Calculated properties

LAK run on NbTaSiGe in #25, pressure: 10 GPa finished: density of states within about 0.2 eV of the Fermi level = 0.304 states/eV per atom
PW91 run on niobium digermanide in #139, pressure: 3 GPa finished: density of states within about 0.2 eV of the Fermi level = 0.318 states/eV per atom, mean Fermi velocity = 6.787 10⁵ m/s
PBEsol run on L21 MnFe2Si finished: density of states within about 0.2 eV of the Fermi level = 0.995 states/eV per atom, mean Fermi velocity = 1.343 10⁵ m/s, spin polarisation near the Fermi level = 98.06 %, largest spin moment on one atom = 2.401 μB
PBE run on VMoSe4 in P-6m2 finished: density of states within about 0.2 eV of the Fermi level = 0.210 states/eV per atom, spin polarisation near the Fermi level = -35.37 %, largest spin moment on one atom = 1.126 μB
PBEsol run on Sn4C3Ge in #156, (11-20)-plane biaxial strain: +1.5%, cell clamped out of plane finished: density of states within about 0.2 eV of the Fermi level = 0.267 states/eV per atom, energy relative to the unstrained cell = 5.253 meV/atom, mean in-plane stress, positive in tension = 3.290 GPa
PBE run on Nb2WCN2 in #156, under uniaxial strain of -1.6% in the [0001] direction finished: density of states within about 0.2 eV of the Fermi level = 0.214 states/eV per atom, energy relative to the unstrained cell = 6.720 meV/atom, uniaxial stress, positive in tension = -12.05 GPa
PBEsol run on Sr2HfNbO6 (strontium hafnium niobium oxide) in #123, lattice fixed to that of Sr2TiNbO6 finished: density of states within about 0.2 eV of the Fermi level = 0.196 states/eV per atom
LDA run on A7 antimony, (0001)-plane biaxial strain: +2.25%, cell clamped out of plane (remark: doubtful) finished: density of states within about 0.2 eV of the Fermi level = 0.070 states/eV per atom
PBE run on hcp Rh in P63/mmc finished: density of states within about 0.2 eV of the Fermi level = 1.750 states/eV per atom, mean Fermi velocity = 3.874 10⁵ m/s
PBE run on NiAs in P63/mmc, started as wurtzite (remark: doubtful) finished: density of states within about 0.2 eV of the Fermi level = 0.768 states/eV per atom, mean Fermi velocity = 5.085 10⁵ m/s
PBEsol run on Cr4AlSnC2 in P-6m2 finished: density of states within about 0.2 eV of the Fermi level = 0.940 states/eV per atom, spin polarisation near the Fermi level = -6.54 %, largest spin moment on one atom = 0.501 μB
PBE+D3(BJ) run on NaSbTe2 in #123 (remark: doubtful) finished: density of states within about 0.2 eV of the Fermi level = 0.292 states/eV per atom
PBE run on Ta2PdS6 (tantalum palladium sulfide), isolated sheet, biaxial strain ε∥ = +0.8% finished: density of states within about 0.2 eV of the Fermi level = 0.157 states/eV per atom, energy relative to the unstrained cell = 1.433 meV/atom, mean in-plane stress, positive in tension = 0.909 N/m
PBEsol run on zirconium ditelluride, isolated sheet, +1% uniaxial strain along the shortest lattice vector finished: density of states within about 0.2 eV of the Fermi level = 0.333 states/eV per atom, energy relative to the unstrained cell = 0.592 meV/atom, uniaxial stress, positive in tension = 0.464 N/m
LDA run on Co2Pd2SiGe in #156, uniaxial strain ∥ [0001]: -2.25%, transverse dimensions constant finished: density of states within about 0.2 eV of the Fermi level = 0.652 states/eV per atom
PBEsol run on Nd2CuS4 (neodymium copper sulfide) in #139 (remark: doubtful) finished: density of states within about 0.2 eV of the Fermi level = 0.882 states/eV per atom, spin polarisation near the Fermi level = 76.99 %